rhombohedral Pr₂NpO₄Se in R3̄m by r²SCAN+U → ω_max(Γ) without LO-TO splitting 542 cm⁻¹, fraction of the total IR intensity in the strongest line 43 %, IR intensity of the strongest mode 2883 km/mol per formula unit, volume-normalized sum of all IR mode intensities 47.76 km/mol per Å³, wavenumber of the most intense infrared absorption band 275 cm⁻¹